Calculated properties

[r²SCAN] NiAl [Pm-3m], Ru-O pair (Ru on Ni's site and O off-centre on a vacant Ni site), CsCl type structure, 108-site supercell, 4.15 Å apart, on lattice sites 4.05 Å apart, sharing 1 host neighbour, O beside 4 Al and 1 Ni: nearest O–Al separation = 1.95 Å, offset Δr(O) from the lattice site = 1.15 Å